PBEsol on HSE06 geometries predicts that substitutional tantalum on the aluminum site in sapphire (Al2O3) (charge -1, spin 3/2, about C3 symmetry, nucleus: Al with 6 O at 1.84 to 2.01 Å, 3.51 Å from the atom with the most spin, mean of 3 alike) has a quadrupole coupling eQVzz/h of ²⁷Al of -6.61 MHz and a net spin on the atom (in its Voronoi cell) of 0.006 electrons.
DD-PBE0 on HSE06 geometries predicts that the oxygen-titanium pair (O_N–Ti_Al) in w-AlN (charge 0, spin 1, about Cs symmetry, nucleus: Al with 4 N at 1.84 to 1.90 Å, 3.16 Å from the atom with the most spin, mean of 2 alike) has a quadrupole coupling eQVzz/h of ²⁷Al of -3.58 MHz and a net spin on the atom (in its Voronoi cell) of 0.008 electrons.